{"compound": "an O vacancy near the interface of SiO2 on the polar faces of 4H-SiC", "system": "5.3 Å into the amorphous SiO2 from interface 2, the C face, (000-1), of 4H-SiC against SiO2, at a site bonded to 2 Si", "method": "hybrid DFT (HSE06)", "remark": "one site in one model; this method missed its lab check", "Fermi level above the 4H-SiC VBM at which charge states +2 and 0 have equal formation energy [eV]": 0.47, "+2/0 charge-transition level with respect to the 4H-SiC CBM, positive below it [eV]": 2.67, "(+2/0) charge transition level above the VBM of amorphous SiO2 [eV]": 2.62, "E_CBM(a-SiO2) − ε(+2/0) [eV]": 4.85}